wurtzite AlN with Mg on 4.17% of the cation sites and Ti on 4.17% of the cation sites, stress-free, one quasi-random Al44Mg2Ti2N48 cell by GGA-PBEsol -> open-circuit longitudinal sound velocity along the c axis 10.38 km s⁻¹